Computed values

With HSE06, we obtain for NiAg9Ta2 in P4/mmm a theoretical band gap of 0.00 eV.